TiRh4Al3 in I4/mmm | rVV10 | volume 14.2 Å³/atom
ordered Ga0.25Al0.75P0.25As0.75 in Amm2, +1.5% (001) biaxial strain | r2SCAN | volume 22.6 Å³/atom
Sc2S2Te in Immm, +4.5% (100) biaxial strain | LDA | volume 24.9 Å³/atom
HgCd2SSe2 in P3m1 | LDA | volume 21.2 Å³/atom